Calculated properties

C6H17NO2P2 [P-1] / r²SCAN + SOC / valence-band spin-splitting energy 0.00 meV / valence-band linear Rashba/Dresselhaus spin-splitting coefficient 0.00 eV Å / spin splitting of the conduction band 0.00 meV / linear spin-splitting coefficient of the conduction band 0.00 eV Å
RhAsP [No. 4] / r²SCAN + SOC / valence-band spin-splitting energy 0.00 meV / valence-band linear Rashba/Dresselhaus spin-splitting coefficient 0.15 eV Å / spin splitting of the conduction band 8 meV
Tl2CuRhF6 [No. 225] / r²SCAN + SOC / valence-band spin-splitting energy 0.00 meV / valence-band linear Rashba/Dresselhaus spin-splitting coefficient 0.00 eV Å / spin splitting of the conduction band 0.00 meV / linear spin-splitting coefficient of the conduction band 0.00 eV Å
Ra(PF6)2 [No. 1] / r²SCAN + SOC / valence-band spin-splitting energy 1 meV / spin splitting of the conduction band 0.00 meV
TlBa2InO5 [No. 46] / r²SCAN + SOC / valence-band spin-splitting energy 0.00 meV / spin splitting of the conduction band 0.00 meV / linear spin-splitting coefficient of the conduction band 0.06 eV Å
C20H18CdN8O10 [No. 2] / r²SCAN + SOC / valence-band spin-splitting energy 0.00 meV / valence-band linear Rashba/Dresselhaus spin-splitting coefficient 0.00 eV Å / spin splitting of the conduction band 0.00 meV / linear spin-splitting coefficient of the conduction band 0.00 eV Å
Fr2ZnSe2 [Ibam] / r²SCAN + SOC / valence-band spin-splitting energy 0.00 meV / valence-band linear Rashba/Dresselhaus spin-splitting coefficient 0.00 eV Å / spin splitting of the conduction band 0.00 meV / linear spin-splitting coefficient of the conduction band 0.00 eV Å
La2ONBr [No. 12] / r²SCAN + SOC / valence-band spin-splitting energy 0.00 meV / valence-band linear Rashba/Dresselhaus spin-splitting coefficient 0.00 eV Å / spin splitting of the conduction band 0.00 meV / linear spin-splitting coefficient of the conduction band 0.00 eV Å